Calculated properties

A neutral Nb vacancy (VNb) in Hf2Nb2CN3 [P4/mmm] (32-atom cell, from the pure elements) was studied in PBEsol, where its defect formation energy equals 2.29 eV.
A neutral Al interstitial in TaP [I41md] (36-atom cell, P-rich) was studied in MACE-MPA-0 (machine-learned potential), where its defect formation energy equals 2.74 eV.
A neutral Cd vacancy in Sr2CdAs2 [Cmc21] (30-atom cell, from the pure elements) was studied in HSE06 (remark: doubtful: it includes the strain energy of another functional's geometry), where its defect formation energy equals 2.91 eV.
A neutral Sn-on-Zr antisite (SnZr) in a sheet of ZrSnS4 (36-atom cell, from the pure elements) was studied in optPBE-vdW (remark: doubtful: it includes the strain energy of another functional's geometry), where its defect formation energy equals 3.97 eV.
Within HSE06, a neutral Pd vacancy (VPd) in PdAu [C2/m] (36-atom cell, Pd-rich) (remark: doubtful: it includes the strain energy of another functional's geometry) is found to have a defect formation energy of 1.14 eV.
A neutral Ga vacancy (site 2 of 2) in Cu11Ga3 [Pm] (28-atom cell, Ga-rich) was studied in SevenNet-l3i5 (machine-learned potential), where its defect formation energy equals 1.64 eV.
Within r2SCAN, a neutral In interstitial (In_i) in In6GaAs6Sb [P1] (28-atom cell, from the pure elements) (remark: doubtful) is found to have a defect formation energy of 2.37 eV.
A neutral Ag-on-Ca antisite (AgCa) in CaLa4Ag5 [P4/mmm] (40-atom cell, from the pure elements) was studied in SG4 (remark: doubtful: it includes the strain energy of another functional's geometry), where its defect formation energy equals 1.23 eV.
Within PET-OMat-S (machine-learned potential), a neutral Mo vacancy in Mo2Ru3Si3Ge2 [P2/m] (30-atom cell, from the pure elements) is found to have a defect formation energy of 0.90 eV.
Within PBEsol+D3(BJ), a neutral Ga vacancy (VGa) (site 3 of 4) in Ga4AlP2As3 [P1] (30-atom cell, from the pure elements) (remark: doubtful: it includes the strain energy of another functional's geometry) is found to have a defect formation energy of 3.99 eV.
Within PBEsol, a neutral Ge-on-Pd antisite (GePd) (14-fold site) in La2Pd5Ge2 [P4/mmm] (36-atom cell, from the pure elements) is found to have a defect formation energy of 0.72 eV.
A neutral Ba vacancy (VBa) in BaRhPtIn2 [P4/nmm] (30-atom cell, from the pure elements) was studied in MS1 (remark: doubtful: it includes the strain energy of another functional's geometry), where its defect formation energy equals 3.71 eV.
A neutral Hf-on-vanadium antisite (Hf_V) in HfZrV4 [F-43m] (24-atom cell, from the pure elements) was studied in HSE06 (remark: doubtful: it includes the strain energy of another functional's geometry), where its defect formation energy equals 0.26 eV.
A neutral O interstitial defect (O_i) in Hf2Zr2TaS10 [P-3m1] (45-atom cell, from the pure elements) was studied in r²SCAN+D3(BJ) (remark: doubtful), where its defect formation energy equals -0.74 eV.
A neutral As-on-P antisite (AsP) in In4P2AsSb [P-4m2] (32-atom cell, from the pure elements) was studied in vdW-DF-cx (remark: doubtful: it includes the strain energy of another functional's geometry), where its defect formation energy equals -0.06 eV.
Within PBEsol, a neutral Hf-on-Al antisite (HfAl) (site 2 of 4) in Sc3HfAl8 [Cm] (36-atom cell, from the pure elements) is found to have a defect formation energy of 1.72 eV.
Within LDA, a neutral Zn-on-Ga antisite (Zn_Ga) in VZn2Ga [P4/mmm] (32-atom cell, from the pure elements) (remark: doubtful: it includes the strain energy of another functional's geometry) is found to have a defect formation energy of 0.20 eV.
Within r2SCAN, a neutral O vacancy (VO) in cubic quadruple perovskite Mn7CdO12 (40-atom cell, from the pure elements) is found to have a defect formation energy of 4.18 eV.
A neutral Bi vacancy (VBi) in Ra2CdBi2 [Ibam] (30-atom cell, from the pure elements) was studied in r2SCAN, where its defect formation energy equals 2.41 eV.
A neutral Ba vacancy (site 1 of 2) in Ba3CaSn2O9 [P-3m1] (30-atom cell, from the pure elements) was studied in r²SCAN+D3(BJ), where its defect formation energy equals 10.77 eV.
Within SevenNet-0+D3(BJ) (machine-learned potential), a neutral F interstitial defect (F_i) in Bi2InSb3Te9 [P3m1] (45-atom cell, from the pure elements) is found to have a defect formation energy of -2.29 eV.
Within LDA, a neutral Ar interstitial defect (Ar_i) in Mg15Sb [P-6m2] (48-atom cell, Sb-rich) (remark: doubtful: it includes the strain energy of another functional's geometry) is found to have a defect formation energy of 3.59 eV.
A neutral In interstitial in PdIn6 [P4/mmm] (28-atom cell, Pd-rich) was studied in PBEsol, where its defect formation energy equals 0.72 eV.
A neutral He interstitial defect (He_i) in Pd9CuBi2 [P4/mmm] (24-atom cell, from the pure elements) was studied in PBEsol, where its defect formation energy equals 3.33 eV.